Computed values

orthorhombic HfO2 (Pca21), Al_Hf-Ta_Hf, charge -1, spin 1/2, about C1 symmetry, nucleus: Hf with 7 O at 2.03 to 2.29 Å, 3.46 Å from the atom with the most spin / DD-PBE0 on HSE06 geometries (remark: the electron may be partly the host's own) / spin-up minus spin-down electron count in the atom's Voronoi cell: 0.003 electrons